Simulation summary

- (100)-oriented Si0.5Ge0.5 with every surface dimer passivated as Si–OH and Ge–H, on alternate sides of the dimer row, etch step (*Ge)(*GeH)(*Si)Si(OH) + HF(g) + HF(g) → (*Ge)(*Si)SiF(OH) + *GeH2 + HF(g) (HF breaking the Si-Ge dimer bond, with a second HF as the proton's relay), at the Si that starts bonded to O at 1.66, Si at 2.36, Ge at 2.40 and Ge at 2.46 Å, whose 2.46 Å bond breaks, 1.22 nm² cell: transition-state theory on r²SCAN+rVV10 (remark: this method missed its lab check on barriers; one random arrangement of the alloy) log base 10 of the per-second reaction rate constant of the adsorbed species at 25 °C -7.5, log base 10 of the per-second reaction rate constant of the adsorbed species at 250 °C 1.0, log base 10 of the per-second reaction rate constant of the adsorbed species at 600 °C 5.6
- bare silicon (001) wafer surface, 2×1 reconstructed, reaction Ga (adatom) + Si (top layer) → Ga (top layer) + Si (adatom) (an adatom's exchange into the top layer), 2.36 nm² cell: transition-state theory on RPBE//r²SCAN+rVV10 (remark: not checked against measurements; a bare dimer is flat rather than buckled in some state) base-10 logarithm of the barrier-crossing rate constant in s⁻¹ at 400 °C 1.4, base-10 logarithm of the barrier-crossing rate constant in s⁻¹ at 600 °C 4.0, base-10 logarithm of the barrier-crossing rate constant in s⁻¹ at 800 °C 5.7, base-10 logarithm of the barrier-crossing rate constant in s⁻¹ at 1000 °C 6.8